Q: What does r2SCAN meta-GGA give for ScGaAl₂O₆ [P3̄m1, no. 164]?
A: The calculated E_gap is 4.17 eV.